Computed values

compound  symmetry  case  method  remark  result
RhAl intermetallic  Pm-3m  Co diffusing by the vacancy mechanism, on the Rh sublattice, in a pair with one Rh vacancy  r2SCAN meta-GGA  -  Bader atomic charge of cobalt in the transition-state configuration -1.44 e; magnetic moment of Co at the transition state 1.12 μ_B; relaxation volume ΔV_rel at the transition state -0.2 Å^3; shortest Co-Al interatomic distance at the saddle point 2.53 Å; shortest Co-Rh interatomic distance at the saddle point 2.96 Å
clean Ru(0001) surface  -  Co atom (bonded to 3 C and N, and to 2 Ru of the surface) of intact adsorbed Co(CO)3(NO), surface concentration Γ = 0.99 nm⁻²  r²SCAN on r²SCAN+rVV10 geometries  partly dissociated, with a bond stretched by over 18%  Bader charge on Co in the ground state 0.59 e; Bader charge of Co with the core hole (hole charge included) 0.43 e; Bader electrons gained by the adsorbate upon core-hole creation (overestimates the charge transfer) 0.95
amorphous Zr2Al2O7 with one added Co atom  -  total charge +2, sample mean over the set of cells  r2SCAN meta-GGA  a learned potential made the glass  Q_Bader(Co) at the initial minimum of the migration path 1.32 e; N↑ − N↓ in the initial state of migration 3 μ_B; distance from Co to its nearest atom at the start of migration 1.96 Å; strain energy of the glass in the initial state of migration 2.34 eV
clean Co(0001) surface  -  surface Co atom (bonded to 9 Co, and to Hf of the adsorbate; 0.1 Å below the adsorbate-free surface's top heavy atom; one of 2 alike) beside intact adsorbed HfF4, surface concentration Γ = 1.19 nm⁻²  r²SCAN on r²SCAN+rVV10 geometries  -  Bader charge on Co in the ground state -0.23 e; Bader charge of Co with the core hole (hole charge included) -0.30 e; local spin moment m_s(Co) in the ground state 1.74 μ_B; spin moment on the cobalt atom in the core-hole final state 0.45 μ_B